Simulation summary

compound & space group & functional & net magnetization [μB/atom] \\
\hline
RbMoRe$_2$As$_3$ & Immm & r2SCAN+rVV10 & 0.0 \\
WMoNi$_2$P$_4$ & Pmmn & DFT (r2SCAN) & 0.0 \\
chalcopyrite CuGaTe$_2$ & I$\bar{4}$2d & DFT (PBEsol) & 0.0 \\
PbCuF$_8$ & P$\bar{1}$ & DFT (PBE) & 0.0 \\
ThPd$_2$Al$_3$ & P6/mmm & DFT (r2SCAN) & 0.0 \\
Ba$_2$BiNbO$_6$ & R$\bar{3}$ & hybrid DFT (HSE06) & 0.0 \\
AgRhSe$_2$ & R3m & r2SCAN+rVV10 & 0.0 \\
KCuAlF$_6$ & P$\bar{4}$2$_1$m & DFT (r2SCAN) & 0.0 \\
NaBeP & Pnma & LAK & 0.0 \\
KBrF$_4$ & I4/mcm & DFT (r2SCAN) & 0.0 \\
Li$_4$Sn & Fm$\bar{3}$m & DFT (r2SCAN) & 0.0 \\
Gd$_2$AsF$_3$ & P$\bar{3}$m1 & DFT (r2SCAN) & 0.0 \\
Sc6RhTe2 & P-62m & DFT (PBE) & 0.0 \\
Fe$_2$Ga$_5$Ge & Pnnm & DFT (r2SCAN) & 0.1 \\
CaNi(SeO$_3$)$_2$ & P2$_1$/c & r2SCAN+U & 0.0 \\
FeSbO4 & Pmn21 & r2SCAN+U & 0.0 \\
Lu$_2$HfH$_2$O$_4$ & Imm2 & DFT (r2SCAN) & 0.0 \\
LuZn$_3$ & Pnma & DFT (r2SCAN) & 0.0 \\
KPb$_2$BiO$_6$ & C2/m & r2SCAN+rVV10 & 0.0 \\
LuHfFe3Co & R3m & DFT (r2SCAN) & 1.2 \\
BaMg(SO$_4$)$_2$ & P$\bar{3}$ & DFT (r2SCAN) & 0.0 \\
Ca$_2$MgSi$_2$O$_7$ & P$\bar{1}$ & hybrid DFT (HSE06) & 0.0 \\
Ru$_2$SeS$_3$ & P2$_1$ & DFT (r2SCAN) & 0.0 \\
AgSO$_4$ & I$\bar{4}$ & r2SCAN+rVV10 & 0.0 \\
FeF$_3$ & C2 & r2SCAN+U & 0.2 \\
Li2SrTiO4 & I-4 & r2SCANh & 0.0 \\
Ac3FeSb6 & C222 & DFT (r2SCAN) & 0.0 \\
RbLu(O2)2 & I-42d & DFT (r2SCAN) & 0.0 \\
Nb4Co7Ga2Ge2 & P-421m & DFT (r2SCAN) & 0.5 \\
Na$_4$AuB$_3$O$_6$ & Im$\bar{3}$m & DFT (PBE) & 0.0 \\
double perovskite Ca$_2$ScSbO$_6$ & - & DFT (PBE) & 0.0 \\
Na$_5$Fe$_4$O$_8$ & P1 & r2SCAN+rVV10 & 0.1 \\